Computed values

According to r2SCAN+rVV10 with HSE06 band edges, As on Se's site in AgGaP2Se6 in P-31c (in the growth that favours it most) has an energy of formation for net charge +1 with the electron chemical potential at the VBM of 1.23 eV, an energy of formation for net charge 0 with the electron chemical potential at the VBM of 1.04 eV and an energy of formation for net charge -1 with the electron chemical potential at the VBM of 1.88 eV.